First-principles data

formula, symmetry, case, method, result
trigonal La3LuO6, "P3m1, #156", at p = 5 GPa, DFT (PBEsol), calculated smallest direct gap 3.886 eV
tetragonal Cd2Hg2Se5Sn, "I-4m2, #119", -, HSE06 hybrid DFT, calculated smallest direct gap 0.706 eV
monoclinic Cs5K3S2Se2, "Cm, #8", "ε_[100] = +1.2%, uniaxial", DFT (PBEsol), calculated smallest direct gap 2.071 eV
rhombohedral Cd2S3SeZn2, "R3m, #160", -, evGW0@r2SCAN, calculated smallest direct gap 2.431 eV
delafossite YCuO2, R-3m, -2% biaxial strain in the (11-20) plane, WC, calculated smallest direct gap 2.643 eV
BaCaBeSb2, Cmc21, -0.8% biaxial strain in the (100) plane, HISS, "calculated smallest direct gap 0.915 eV; energy relative to the unstrained cell 0.918 meV/atom; mean in-plane stress, positive in tension -0.619 GPa"
orthorhombic F5InZr, "Imm2, #44", -, DFT-LDA, calculated smallest direct gap 3.869 eV
tetragonal BeSTe4Zn4, "I-4, #82", -, HISS, calculated smallest direct gap 3.134 eV
tetragonal Be2HgS4Zn, "P-42m, #111", (001)-plane biaxial strain: +0.5%, r2SCAN meta-GGA, calculated smallest direct gap 2.315 eV
rhombohedral PbSn4Te5, "R-3m, #166", -, HSE12s, calculated smallest direct gap 0.359 eV
tetragonal AgBaFSe, "P4/nmm, #129", "+3% [100] uniaxial strain, lateral dimensions fixed", M06-SX, calculated smallest direct gap 2.237 eV
In2GaAl2N5, R3m, +2% uniaxial strain along [1-100], HSE06 hybrid DFT, calculated smallest direct gap 1.871 eV
rhombohedral H4SY2, "R-3m, #166", -, HSEsol, calculated smallest direct gap 1.922 eV
monoclinic AgB2CuS2Se2, "C2, #5", (010)-plane biaxial strain: -0.8%, HSE06 hybrid DFT, calculated smallest direct gap 2.872 eV
GaTaO4, C2/m, -, HSE06 hybrid DFT, calculated smallest direct gap 6.088 eV
SnSiO4, P-421m, -, DD-PBE0, calculated smallest direct gap 4.967 eV